formula	system	theory	remark	result
α-cristobalite SiO2(101) surface with 4.9 single silanol groups per nm²	gain peak (mostly the symmetric C-H stretch of CH2 bonded to two C) in the infrared difference spectrum (after less before, reacting groups only, field normal to the surface, 20 cm-1 line width) of the step O-H* + Si(nPr)Cl3 → O-Si(nPr)Cl2* + HCl, cell area 1.6 nm²	r2SCAN+rVV10	not checked against measurements; the product may have lower forms	IR band strength gained per cell, quoted for a single line with the same peak height 9.2 km/mol
bare ruthenium(0001)	tetrakis(tert-butoxo)hafnium adsorbed on a full inhibitor layer of butylphosphonic acid (bound by BuPO3H2 → PC4H10O3* + ½ H2; 5.7 per nm²), less one molecule per cell,, cell footprint 1.57 nm², gas pressure set to 10 Pa	transition-state theory on r2SCAN+rVV10	not checked against measurements; the reference layer relaxed to a lower form; with estimated vibrations	log10(equilibrium coverage) of the molecularly adsorbed species at 250 °C, as a fraction of sites and with reactions neglected -9.4